## tetragonal MgNb2O6 [P4_2/mnm]
r²SCAN, of the electrons alone, at long wavelengths results
birefringence Δn: 0.109
optical index n: 2.324